## RuAl (Pm-3m), C trapped at a vacancy of Ru, C next to 2 Al and 3 Ru
r2SCAN meta-GGA results
shortest carbon-aluminum distance: 1.92 Å
shortest carbon-ruthenium distance: 1.94 Å
shortest distance from C to the ideal lattice position of a remaining Al atom: 1.50 Å
d(C–nearest vacant Ru site): 2.2 Å

## interstitial C solute at the asymmetric θ-CuAl2 grain boundary with boundary planes (-5 -3 4) and (-3 2 1) and misorientation angle 31°, site ranked 1 of 95 from the most stable by a learned potential, 0.91 solute atoms per nm²
r2SCAN meta-GGA results
shortest carbon-aluminum distance: 1.97 Å
V_Vor of solute C: 10.2 Å^3